With WC, we obtain for GeS3Sr2 (space group No. 15) (lattice fixed to that of Sr2SnS3) a harmonic average of the effective mass of holes over crystal directions of 1.158 mₑ.
With TM, we obtain for B4PAsSb2 (space group Pmm2) (remark: doubtful: the gap is so narrow that the bands may be inverted) a harmonic average of the effective mass of holes over crystal directions of 0.235 mₑ.
With DFT-PBEsol, we obtain for BaO3Sr3 (space group No. 44) (biaxial ε∥ = -1%, (001) plane) (remark: doubtful: the gap is so narrow that the bands may be inverted) a harmonic average of the effective mass of holes over crystal directions of 0.474 mₑ.
With rev-vdW-DF2, we obtain for CdGe2MgO4 (space group No. 25) a harmonic average of the effective mass of holes over crystal directions of 1.290 mₑ and a median ħω of optical transitions of 2.317 eV.